The reaction Cl* + H* → HCl(g) (recombinative desorption) at the two atoms of one dimer (Si-Cl and Si-H) on otherwise H-covered Si(001)-2×1, calculated in a cell of four dimers (1.18 nm² cell) was studied in HSE06-D3(BJ)//r2SCAN+rVV10 (remark: r2SCAN+rVV10 missed its lab check on barriers; no saddle was found), where its E_act equals 3.02 eV.

Within r2SCAN+rVV10, the reaction SiH4(g) → SiH3* + H* (dissociative adsorption; SiH3 goes to the Ga adatom and H to the Ga rest atom) at an adatom and the nearest rest atom (bare Ga and bare Ga) on clean GaN(0001)-2×2 with Ga adatoms (1.05 nm² cell) (remark: this method missed its lab check on barriers; other bonds change too) is found to have a ΔE‡ (from the adsorbed state) of 0.32 eV, a transition-state energy relative to the separated reactants of -0.25 eV and an effective energy barrier (largest climb from any state to any later state on the path) of 0.32 eV.

Within HSE06-D3(BJ)//r2SCAN+rVV10, the reaction O-SiH2(NEt2)* + H2O → O-SiH2(OH)* + HNEt2 (co-reactant's ligand exchange; following O-H* + SiH2(NEt2)2 → O-SiH2(NEt2)* + HNEt2; the grafted Si is bonded to one O of the surface) on α-cristobalite SiO2(101) with 4.9 single Si-OH groups per nm² (1.63 nm² cell) (remark: r2SCAN+rVV10 missed its lab check on barriers; the saddle covers only part of the step) is found to have a ΔE‡ (from the adsorbed state) of 0.64 eV, a transition-state energy relative to the separated reactants of -0.06 eV, a reverse activation energy from the adsorbed products of 1.05 eV and a ΔE‡_overall, largest rise from any state to a subsequent one, desorption step included of 0.90 eV.

Within r2SCAN+rVV10, the reaction H* + H* → H2(g) (recombinative desorption) at two neighbouring rebonded atoms at a step's foot (Ge-H and Ge-H) on H-covered Si(001)-2×1 with rebonded SB steps (4.73 nm² cell) (remark: this method missed its lab check on barriers) is found to have an E_act of 1.66 eV, a reverse activation energy from the adsorbed products of 0.02 eV and a ΔE‡_overall, largest rise from any state to a subsequent one, desorption step included of 1.69 eV.

Within rev-vdW-DF2//r2SCAN+rVV10, the reaction RuCp2 → Ru(C5H5)* + C5H5* (dissociative adsorption) on O-precovered Ru(0001) (0.25 ML, hcp hollows, 2×2 overlayer) (1.01 nm² cell) (remark: r2SCAN+rVV10 missed its lab check on barriers; a higher saddle may lie on the way; the saddle covers only part of the step) is found to have a ΔE‡ (from the adsorbed state) of 0.88 eV, a transition-state energy relative to the separated reactants of 0.01 eV, a reverse reaction barrier of 0.72 eV and an effective energy barrier (largest climb from any state to any later state on the path) of 0.88 eV.

Within optB88-vdW//r2SCAN+rVV10, the reaction Hf(NMe2)4 → HfC6H18N3* + C2H6N(H)* (in which the surface's O-H bond parts, with what it took from the surface in brackets; Hf(NMe2)4 = tetrakis(dimethylamido)hafnium) on hydroxylated monoclinic HfO2(-111) surface with 2.3 terminal and 2.3 bridging OH groups per nm² (1.31 nm² cell) (remark: r2SCAN+rVV10 missed its lab check on barriers) is found to have a barrier height measured from the adsorbed state of 0.99 eV and a transition-state energy relative to the separated reactants of -1.80 eV.

The reaction Ru(tmm)(CO)3 → Ru(tmm)(CO)2* + CO* (Ru(tmm)(CO)3 = tricarbonyl(trimethylenemethane)ruthenium) at a full inhibitor layer of butanal (bound by butanal → C4H7O* + ½ H2; 5.6 per nm²) on bare TiN(100) (1.78 nm² cell) was studied in optB88-vdW//r2SCAN+rVV10 (remark: not checked against measurements; a higher saddle may lie on the way; from a constrained structure, not a true saddle; its electronic state is in doubt; the inhibitors move aside, over an unknown barrier), where its barrier height measured from the adsorbed state equals 2.45 eV.

The reaction BuNH2 → C4H10N* + H* (by N-H scission; BuNH2 = butylamine) on amorphous Al2O3 surface with an OH density of 7.2 nm⁻² (1.11 nm² cell) was studied in HSE06-D3(BJ)//r2SCAN+rVV10 (remark: r2SCAN+rVV10 missed its lab check on barriers; one patch of a glass that a learned potential made; the slab has a lower form), where its barrier height measured from the adsorbed state equals 1.43 eV and its transition-state energy relative to the separated reactants equals -0.25 eV.

The reaction O-H* + Ru(EtCp)(NC4H4) → O-Ru(NC4H4)* + EtCpH (Ru(EtCp)(NC4H4) = (ethylcyclopentadienyl)(pyrrolyl)ruthenium) on m-ZrO2(-111) hydroxylated with 4.5 bridging OH nm⁻² (1.33 nm² cell) was studied in rev-vdW-DF2//r2SCAN+rVV10 (remark: r2SCAN+rVV10 missed its lab check on barriers; a higher saddle may lie on the way), where its barrier height measured from the adsorbed state equals 1.93 eV and its transition-state energy relative to the separated reactants equals 0.50 eV.

Within rev-vdW-DF2//r2SCAN+rVV10, the reaction H2 → H* + H* (dissociative adsorption) on bare amorphous InGaZnO4 (1.16 nm² cell) (remark: r2SCAN+rVV10 missed its lab check on barriers; one patch of a glass that a learned potential made) is found to have an intrinsic activation energy (adsorbed state to transition state) of 0.19 eV and a transition-state energy relative to the separated reactants of 0.03 eV.

The reaction N-H* + SiMe2(nBu)(NMe2) → N-SiMe2(nBu)* + HNMe2 (SiMe2(nBu)(NMe2) = butyl(dimethylamino)dimethylsilane) on non-crystalline Si3N4 with 4.3 surface NH2 and 4.3 surface NH per square nanometer (2.33 nm² cell) was studied in r2SCAN+rVV10 (remark: this method missed its lab check on barriers; its edge-sharing tetrahedra may be unusually reactive; one patch of a glass that a learned potential made; the slab has a lower form), where its barrier height measured from the adsorbed state equals 1.38 eV and its transition-state energy relative to the separated reactants equals 0.52 eV.

Within ωB97M-V//r2SCAN+rVV10, the reaction SiCl2(g) + Cl* → SiCl3* (insertion in a surface bond) at a surface Ge atom on chlorine-covered germanium (110) surface (1.36 nm² cell) (remark: not checked against measurements; includes the strain of a crowded layer) is found to have a ΔE‡ (from the adsorbed state) of 0.72 eV, a transition-state energy relative to the separated reactants of 0.31 eV, a reverse reaction barrier of 1.86 eV and an effective energy barrier (largest climb from any state to any later state on the path) of 0.72 eV.

The ligand transfer F* + TiCl4 → Cl* + TiFCl3, which hands Cl to a top Ti atom (originally bonded to 4 O and 2 F) on fluorinated anatase TiO2(101) at 10.3 F/nm² (1.16 nm² cell) was studied in RPBE//r2SCAN+rVV10 (remark: r2SCAN+rVV10 missed its lab check on barriers; a lower path may exist), where its barrier height measured from the adsorbed state equals 1.22 eV, its transition-state energy relative to the separated reactants equals 1.49 eV, its reverse activation energy from the adsorbed products equals 1.08 eV and its max_(i<j) (Ej − Ei) along the reaction path, including desorption equals 1.49 eV.

The reaction CH4(g) + H* → CH3* + H2(g) (exchange with a surface group; the two bonds swap partners) at a surface Si atom at a step's edge on H-terminated 4H-SiC(000-1) with bilayer steps (2.62 nm² cell) was studied in r2SCAN+rVV10 (remark: not checked against measurements), where its ΔE‡ (from the adsorbed state) equals 3.54 eV, its transition-state energy relative to the separated reactants equals 3.39 eV, its reverse activation energy from the adsorbed products equals 3.06 eV and its ΔE‡_overall, largest rise from any state to a subsequent one, desorption step included equals 3.54 eV.

The reaction N-AlMe2* + N2H4 → N-AlMe(NHNH2)* + CH4 (co-reactant's ligand exchange; following N-H* + AlMe3 → N-AlMe2* + CH4; the grafted Al is bonded to one N and one NH2 of the surface) on AlN(10-10) surface with every top-layer Al capped by one NH2 and every top-layer N capped by one H (0.93 nm² cell) was studied in RPBE//r2SCAN+rVV10 (remark: r2SCAN+rVV10 missed its lab check on barriers; a higher saddle may lie on the way; the saddle covers only part of the step), where its ΔE‡ (from the adsorbed state) equals 1.52 eV, its transition-state energy relative to the separated reactants equals 1.69 eV, its reverse activation energy from the adsorbed products equals 2.41 eV and its ΔE‡_overall, largest rise from any state to a subsequent one, desorption step included equals 1.69 eV.

The reaction HfCpCl3 → C5H4Cl3Hf* + H* (by C-H scission; HfCpCl3 = trichloro(cyclopentadienyl)hafnium) on clean molybdenum (110) surface (1.12 nm² cell) was studied in optB88-vdW//r2SCAN+rVV10 (remark: r2SCAN+rVV10 missed its lab check on barriers; a lower path may exist; other bonds change too; the adsorbed molecule has a nearly broken bond), where its barrier height measured from the adsorbed state equals 0.50 eV.